Task: estimate the transition-state theory with Eckart tunneling on PW6B95-D3(BJ)//ωB97X-D3(BJ) result for gas-phase protolytic ligand exchange between NbI<sub>5</sub> and CH<sub>3</sub>CH(CH<sub>3</sub>)OH forming Nb(CH<sub>3</sub>CH(CH<sub>3</sub>)O)I4 and HI (remark: the same calculation in ωB97M-V missed its lab check on rates).
Answer: log10 of the rate constant in cm³ molecule⁻¹ s⁻¹ (100 °C, high-pressure limit) -16.0, log10 of the rate constant in cm³ molecule⁻¹ s⁻¹ (200 °C, high-pressure limit) -15.9, log10 of the rate constant in cm³ molecule⁻¹ s⁻¹ (300 °C, high-pressure limit) -15.9 and log10 of the rate constant in cm³ molecule⁻¹ s⁻¹ (400 °C, high-pressure limit) -15.8

Q: What does binary-encounter-Bethe (BEB) theory on G0W0 levels//ωB97X-D3(BJ) give for gaseous S(OH)(OtBu) (name: (tert-butoxo)(hydroxo)sulfur) (remark: not checked against measurements)?
A: The total electron-impact ionization cross section at 70 eV is 18.7 Å², the total electron-impact ionization cross section at 100 eV is 18.4 Å², the total electron-impact ionization cross section at 200 eV is 14.8 Å², the total electron-impact ionization cross section at 500 eV is 8.73 Å² and the total electron-impact ionization cross section at 1000 eV is 5.31 Å².

Q: What does PBEsol with a finer k-mesh on r2SCAN+rVV10 geometries give for a shorted capacitor of wurtzite Al0.67Sc0.33N (0001) between Ru(0001) electrodes (8 cation planes thick, ordered alloy with zigzag chains of the rarer cation, hcp Ru strained to fit the film, abrupt single-domain model, with 1 N added for each outermost cation at its top interface, at the top electrode) (remark: the same calculation in r2SCAN+rVV10 missed its lab check; includes any change in the interface's bonding)?
A: The change in the electron barrier on polarization switching (pointing away from the electrode minus toward it) is 0.41 eV.

Task: estimate the TASK result for S on O's site near the interface of amorphous HfO2 on monolayer MoS2 (0.9 Å into the amorphous HfO2 from interface 2, at a site bonded to 3 Hf) (remark: one site in one model; a metastable level in HSE06; includes a wider rearrangement of the stack; not converged with the cell's size; the same calculation in HSE06 missed its lab check).
Answer: transition level above valence band of monolayer MoS2 (+4/+3) 1.59 eV

Task: estimate the r2SCAN+rVV10 result for HNMe2 adsorbed on GaN(0001), with H on three in four of the top Ga atoms (molecular adsorbate, areal density 0.95 nm⁻²) (remark: the slab has an unscreened polarization field; a bond of the surface opens).
Answer: net Bader charge on the adsorbate 0.12 e and vacuum level shift on adsorption -1.11 eV

Task: estimate the harmonic transition-state theory on rev-vdW-DF2 result for (CH3)2NNH2* → N(CH3)2* + NH2* on the Mo(110) surface with 1.7 PhEt nm⁻² preadsorbed (1.75 nm² cell, PhEt: ethylbenzene) (remark: this method missed its lab check on clean surfaces' barriers; the search may have missed a lower arrangement of the layer; may be too fast, as any rise to the separated fragments isn't counted).
Answer: log10 of the forward rate constant in s⁻¹ (200 °C) 9.8, log10 of the forward rate constant in s⁻¹ (300 °C) 10.5 and log10 of the forward rate constant in s⁻¹ (400 °C) 11.0

Task: estimate the LDA on r2SCAN+rVV10 geometries result for a free-standing wurtzite (P6_3mc) AlN(0001) slab with 6 cation layers (2×2 supercell, 4 Cl⁻ adsorbed on the positive surface and as many H⁺ on the negative surface per 33 Å² cell) (remark: not checked against measurements; unsure, as the film's gap is nearly or fully closed in r2SCAN+rVV10; includes the effect of the field from its faces' net charge; the bare film is only metastable).
Answer: energy change from the bare film (per pair of charges put on the faces, taking up HCl, negative if favorable) -3.666 eV

Q: What does DD-r2SCAN give for Ir<sub>Ga</sub> in zinc blende gallium phosphide (net spin moment: 3 μB for charge -1, 2 μB for charge -2) (remark: the spin is unsure; such values missed their lab check)?
A: The emission width at 0 K (electron capture at charge -1) is 0.14 eV and the emission width at 0 K (hole capture at charge -2) is 0.15 eV.

Task: estimate the rev-vdW-DF2 result for an ordered monolayer of the sulfonic acid C18H38O3S (R-SO3H → RSO3* + ½ H2, R = octadecyl) on bare Rh(111) (4.02 molecules per nm², 1 per cell) (remark: this kind of calculation missed its lab check).
Answer: monolayer thickness (from the uncoated surface's top atom to the molecules', not counting H) 19.4 Å

Q: What does HSE06 give for N_O in amorphous In-Ga-Zn-O (In:Ga:Zn = 1:1:4) (E<sub>F</sub> at the CBM, chemical potentials referenced to ½N<sub>2</sub> and ½O<sub>2</sub>) (remark: a learned potential made the glass; not checked against measurements, and a related check on crystals missed)?
A: The standard deviation over sites of the formation energy (charge +1) is 0.37 eV.

Task: estimate the r2SCAN+rVV10 result for the band of the bend of NH bonded to two Si (2 modes per cell) at the reacting site before the step Mo(CO)6 → Mo(CO)5* + CO on NH<sub>2</sub>/NH-terminated β-Si<sub>3</sub>N<sub>4</sub>(0001) (6.0 NH<sub>2</sub> nm⁻², 6.0 NH nm⁻²) (1.5 nm² surface cell) (remark: not checked against measurements).
Answer: infrared intensity (per cell, field normal to the surface) 25 km/mol

Task: estimate the r2SCAN molecular dynamics result for one impact of a neutral 35 eV Ar atom on adsorbate-free Ru(0001) (normally incident, aimed 0.77 Å from a top-layer Ru atom and 1.30 Å from one 2.0 Å deep, substrate temperature 0 K, depths relative to the highest substrate atom, negative above it) (remark: one trajectory, not a mean).
Answer: kinetic energy of the slab (at 1 fs) 0.00 eV, kinetic energy of the slab (at 6 fs) 0.00 eV, kinetic energy of the slab (at 11 fs) 0.00 eV, kinetic energy of the slab (at 16 fs) 0.00 eV, kinetic energy of the slab (at 21.4 fs) 0.33 eV and kinetic energy of the slab (at 25.3 fs) 4.17 eV